Computed values

With HSE06, we obtain for nitrogen on the silicon site near the SiO2/silicon(001) interface (1.5 Å inside Si, measured from interface 2, 2 O + 2 Si bonded) (remark: one site in one model; its rebonding leaves an atom further out short of a bond) a net spin polarization N↑ − N↓ in charge state +1 of 0.00 Bohr magnetons, a shortest bond length of the N atom, to Si, charge state +1 of 1.771 Å and an IAO partial charge on N (charge state +1) of -1.05 e.
Calculations on a regular Si-Si bond with an added H atom near the SiO2/Si0.75Ge0.25(001) interface, Si0.75Ge0.25 strained to Si (1.5 Å from interface 1 on the Si0.75Ge0.25 side) with HSE06 (remark: one site in one model; the passivant doesn't stay bonded at the defect; the defect moves or rebonds away from this site) yield a net spin polarization N↑ − N↓ in charge state +1 of 0.00 Bohr magnetons, a shortest bond length of the H atom, to Ge, charge state +1 of 1.610 Å and an IAO partial charge on H (charge state +1) of -0.09 e.
With HSE06, we obtain for carbon interstitial close to the amorphous HfO2/amorphous InGaZn4O7 interface (1.1 Å into the amorphous InGaZn4O7 from interface 2, bonded to 3 O at charge +4, bonded to 1 In + 2 O at charge 0) (remark: one site in one model; the defect moves or rebonds away from this site) a net spin polarization N↑ − N↓ in charge state 0 of 0.00 Bohr magnetons, a shortest bond length of the C atom, to O, charge state 0 of 1.230 Å and an IAO partial charge on C (charge state 0) of 0.32 e.
Calculations on a near-interface Ga dangling bond (3 × N back bonds) with NH2 added, SiO2 on polar Al0.25Ga0.75N faces (0.6 Å into Al0.25Ga0.75N from its metal-face (0001) plane, which forms interface 1 with SiO2) with HSE06 (remark: one site in one model; the passivant also bonds to other atoms; its depth differs with its charge) yield a net spin polarization N↑ − N↓ in charge state 0 of 0.00 Bohr magnetons.
Calculations on a Si vacancy near the interface of nitrided SiO2 on the polar faces of 4H-SiC (0.6 Å into the 4H-SiC from interface 1, the Si face, (0001), of 4H-SiC against nitrided SiO2, at a site bonded to 3 C + 1 N) with HSE06 (remark: one site in one model; a broken-symmetry spin state) yield a net spin polarization N↑ − N↓ in charge state -1 of 1 Bohr magnetons, a shortest interatomic distance across the vacant site, N-C, for charge state q = -1 of 3.35 Å and a highest Hirshfeld atomic spin density, on C, q = -1 of 0.58 Bohr magnetons.
With HSE06+D3(BJ), we obtain for an extra hydrogen atom in an interstitial position near the boundary between HfO2 (amorphous) and WS2 (monolayer) (0.4 Å deep on the ML WS2 side of interface 1, +1 charge state bonded to 1 O, -1 charge state bonded to 1 Hf) (remark: one site in one model) a net spin polarization N↑ − N↓ in charge state 0 of 1 Bohr magnetons, a shortest bond length of the H atom, to S, charge state 0 of 1.398 Å, an IAO partial charge on H (charge state 0) of 0.06 e and a highest Hirshfeld atomic spin density, on W, q = 0 of 0.50 Bohr magnetons.
With r2SCAN, we obtain for Ge_i in a-Si:H ([H] = 10 at.%) (q = 0, ensemble mean over amorphous models, lowest-energy site in each) (remark: a learned potential made the glass) a net magnetic moment (spin) of 0.0 Bohr magnetons.
Calculations on the V_O + 2F defect close to the orthorhombic Hf0.5Zr0.5O2(100)/amorphous Al2O3 interface (in the amorphous Al2O3, 0.7 Å away from interface 1) with HSE06 (remark: one site in one model) yield a net spin polarization N↑ − N↓ in charge state +1 of 1 Bohr magnetons and a highest Hirshfeld atomic spin density, on O, q = +1 of 0.70 Bohr magnetons.
With HSE06, we obtain for an interface-adjacent In vacancy in the Al2O3/In0.5Ga0.5As(001) heterostructure with a cation-terminated In0.5Ga0.5As surface (in the In0.5Ga0.5As slab, 0.3 Å away from its lower cation-terminated (001) boundary with Al2O3 (interface no. 2), bonded neighbours 2 As and 3 O) (remark: one site in one model) a net spin polarization N↑ − N↓ in charge state 0 of 1 Bohr magnetons, a minimum arsenic–arsenic separation across the vacancy in the 0 charge state of 2.41 Å and a highest Hirshfeld atomic spin density, on As, q = 0 of 0.57 Bohr magnetons.
Calculations on an S vacancy near the interface of amorphous HfO2 on monolayer MoS2 (interface 1, 1.5 Å into the single-layer MoS2, bonded to 3 Mo) with HSE06+D3(BJ) (remark: one site in one model) yield a net spin polarization N↑ − N↓ in charge state 0 of 0.00 Bohr magnetons and a minimum molybdenum–molybdenum separation across the vacancy in the 0 charge state of 3.08 Å.
With HSE06, we obtain for defect complex of C_O and H near the interface of amorphous HfO2 on amorphous In3GaZn2O8 (in the amorphous In3GaZn2O8, 6.4 Å away from interface 2) (remark: one site in one model; the passivant doesn't stay bonded at the defect) a net spin polarization N↑ − N↓ in charge state +5 of 0.00 Bohr magnetons.
With r2SCAN+rVV10, we obtain for one B atom on free-standing monolayer 1H-WSe2 with two Se vacancies, one in each face and as close as they can be (at the transition state for passing through) (remark: bonds of the sheet break open) a net spin moment of 1 Bohr magnetons.
With HSE06, we obtain for Si on Hf's site near the interface of Hf0.5Zr0.5O2/SiO2 on Si(001) (O-coordinated site (CN = 6) in a-Hf0.5Zr0.5O2, d = 0.9 Å from interface 2, the first SiO2/Hf0.5Zr0.5O2 junction) (remark: one site in one model) a net spin polarization N↑ − N↓ in charge state 0 of 0.00 Bohr magnetons, a shortest bond length of the Si atom, to O, charge state 0 of 1.583 Å and an IAO partial charge on Si (charge state 0) of 1.77 e.
With HSE06, we obtain for interstitial H near the amorphous SiO2/β-Ga2O3(-201) interface (5.9 Å inside a-SiO2 from interface 2, coordinated by 1 O (q = +1) or 1 Si (q = -1)) (remark: one site in one model) a net spin polarization N↑ − N↓ in charge state -1 of 0.00 Bohr magnetons, a shortest bond length of the H atom, to Si, charge state -1 of 1.458 Å and an IAO partial charge on H (charge state -1) of -0.18 e.
Calculations on an O vacancy with added N near the interface of amorphous HfO2 on amorphous In2O3 (1.3 Å into the amorphous In2O3 from interface 1) with HSE06 (remark: one site in one model; the passivant doesn't stay bonded at the defect) yield a net spin polarization N↑ − N↓ in charge state +5 of 0.00 Bohr magnetons, a shortest bond length of the N atom, to O, charge state +5 of 1.214 Å and an IAO partial charge on N (charge state +5) of 0.38 e.
With HSE06, we obtain for substitutional N on an O site near the amorphous HfO2/amorphous SiO2 interface (0.7 Å deep in the a-HfO2 layer measured from interface 1, bonded to 1 Hf and 1 Si) (remark: one site in one model) a net spin polarization N↑ − N↓ in charge state +3 of 0.00 Bohr magnetons, a shortest bond length of the N atom, to O, charge state +3 of 1.211 Å and an IAO partial charge on N (charge state +3) of -0.08 e.